At the rev-vdW-DF2 level, the band of the Si-O stretch of OH bonded to Si and Zr (one mode per cell) at the reacting site after the step Zr-O-H* + Hf(NMe2)4 → Zr-O-Hf(NMe2)3* + HNMe2 (earlier: ZrCl4 binds at O-H and loses Cl as HCl, then H2O replaces the grafted group's Cl with OH, releasing HCl (three times)) on α-cristobalite SiO2(101) slab bearing 4.9 single silanols (≡Si-OH) per square nanometer of surface (supercell cross-section 1.6 nm²) (remark: such values missed their lab check in r2SCAN+rVV10; the product may have lower forms) shows a harmonic wavenumber of 830 cm-1.